DD-PBE0 on HSE06 geometries run on 4H-SiC, V_Si–V_C complex, 4H polytype, charge -1, spin 1/2, on the quasi-cubic site of C and the quasi-cubic site of Si, about Cs symmetry, nucleus: C with 3 Si at 1.82 to 1.84 Å, with the most spin finished: isotropic HFCC for ¹³C = 103 MHz, dipolar part of the ¹³C hyperfine interaction, (A∥ − A_iso)/2 = 51.0 MHz, N↑ − N↓ in the atom's Voronoi cell = 0.582 electrons